DFT results

According to r²SCAN+D4, thiourea (CH$_{4}$N$_{2}$S) in Pnma (at 1.5 GPa) has a calculated E$_{g}$ of 3.55 eV.
At the PBEsol level, CoFe$_{3}$Ni$_{4}$ in P4/mmm shows an average volume per atom of 10.7 A^3/atom.
At the BEEF-vdW level, Cl$_{4}$CsH$_{2}$Rb in I422 (at 0.5 GPa) shows an electron band mass of 0.46 m_e.
At the LDA level, AsP$_{3}$ in R3m shows a reflectance R at λ = 589 nm of 41.68 %, an optical constant n at 589 nm of 4.191, an optical constant k at λ = 589 nm of 1.341, an optical constant n at 193 nm of 1.110 and an optical constant k at λ = 193 nm of 2.721.
At the SevenNet-0 (machine-learned potential) level, Co$_{5}$Cr$_{2}$Ta in Cmmm shows a wavenumber of the lowest-lying optical phonon at the Brillouin zone centre (negative if imaginary) of 78.49 cm⁻¹.
According to HSE06, Co$_{3}$Mo$_{2}$Ru$_{7}$ in Pm (+4.5% shear strain between [100] and [010]) has a calculated E$_{g}$ of 0.00 eV.
At the HSE06+D3 level, C8H12S4 in P-1 (remark: doubtful) shows a directional harmonic mean hole mass ⟨1/m$_{h}$*⟩⁻¹ of 2.226 m_e.
According to PBEsol, Ag$_{2}$AlPd$_{4}$Zn in P4/mmm has a formation enthalpy of -0.49 eV atom⁻¹.
At the LDA level, vanadium monoselenide (VSe) in P6$_{3}$/mmc (remark: not the ground state) shows an average DOS within approximately ±0.2 eV of the Fermi level of 1.200 states/eV per atom, a mean Fermi velocity ⟨v$_{F}$⟩ of 2.086 10⁵ m/s, a spin polarization near the Fermi level of 63.48 % and a highest spin moment of any atom of 2.039 μ_B.
At the HSE06+D3 level, ScBi3Sb2Se9 in P3m1 shows a ρ$_{calc}$ of 6.502 g/cm³, a mean distance to the closest neighbouring atom of 2.813 Å, a lattice parameter a of 4.043 Å, a cell length c of 29.34 Å and a first-shell ⟨d⟩ at the Se site of 2.890 Å.
At the HSE06 level, Au$_{3}$In$_{2}$Ni$_{4}$ in C2/m (-1% biaxial strain in the (001) plane) shows a calculated E$_{g}$ of 0.00 eV.
At the HSE06 level, a nanosheet of SeSn$_{2}$Te shows an EA of 3.29 eV.
At the PBEsol+DMFT level, Fe2InSi in P4/mmm (on the lattice of Fe2AlSi) shows a largest long-lived d-shell local moment in the paramagnetic state of 0.251 μ_B, a largest unscreened (instantaneous) d-shell local moment of 1.587 μ_B and a quasiparticle mass renormalisation of 1.413.
According to AM05, Nb$_{3}$W$_{5}$ in Im-3m has an average DOS within approximately ±0.2 eV of the Fermi level of 0.472 states/eV per atom.
According to DSH, H$_{4}$O$_{2}$SSeSi$_{2}$ in Pc (on the lattice of Ge2H4O2SSe) has a calculated E$_{g}$ of 5.56 eV.
According to r2SCAN, Ni$_{2}$Pd$_{3}$Pt$_{4}$ in Immm has a magnetization M of 0.42 Bohr magnetons per atom.